## surface reaction AlH3(ads) + NiCl2(ads) → AlH3Cl(ads) + NiCl(ads) on Al-terminated Ni2Al3(10-11)
rev-vdW-DF2 results
stretched Ni-Cl bond length in the TS geometry (bond breaking): 2.95 Å
TS Al···Cl distance (bond formation): 3.76 Å
magnitude of the TS imaginary frequency with the slab atoms held fixed: 64 1/cm
q_ads(TS), net Bader charge: -3.89 e
ZPE correction to the forward barrier: 0.00 eV

## reaction Ni(tmeda)Cl2* → Ni(tmeda)Cl* + Cl* on Ni/Si-terminated NiSi(111) precovered with 2.6 N(CH3)2 per nm², 1.54 nm² cell, tmeda: tetramethylethylenediamine
rev-vdW-DF2 results
remark: the barrier may be too high, as the path starts above the reactants' lowest state
stretched Ni-Cl bond length in the TS geometry (bond breaking): 3.30 Å
magnitude of the TS imaginary frequency with the slab atoms held fixed: 51 1/cm
q_ads(TS), net Bader charge: -0.70 e
ZPE correction to the forward barrier: -0.04 eV